{"formula": "adsorbate-free Rh (111) facet", "case": "surface Rh atom (bonded to 9 Rh, and to Cl and W of the adsorbate; 0.1 Å above the adsorbate-free surface's top heavy atom; one of 2 alike) beside reacted WCl6 (split into Cl5W (on Rh) and Cl (on Rh)), θ = 1.01 nm⁻²", "xc": "PBEsol ΔSCF on r2SCAN+rVV10 geometries", "remark": "its lab check passed, but had no case like this; other products may be lower", "core-level Rh 3d5/2 binding energy (from the Fermi level, calibrated to one measured line) [eV]": 307.08, "core-level Rh 3d5/2 binding-energy shift (relative to the substrate's own line) [eV]": -0.14}